Crystal, System, Method, Remark, C_Q(⁷¹Ga) [MHz], η (EFG)
amorphous InGaZnO4 with a low mass density of 4.75 g cm⁻³, "Ga atom (bonded to 4 O; 3.67 Å from the defect) at an O vacancy (charge 0; the missing O was bonded to 3 In and 1 Ga; nearest metals In at 2.0 Å, Ga at 2.0 Å, In at 2.2 Å, In at 2.5 Å and Zn at 3.5 Å)", r2SCAN meta-GGA, "such values missed their lab check; a learned potential made the glass; the sign means little, as η is near 1", 23.3, 0.92